Computed values

Formula, Space group, Theory, DOS at EF with SOC [per eV per atom]
Pd3Pt4In, "C2/m, No. 12", DFT (r2SCAN), 1.09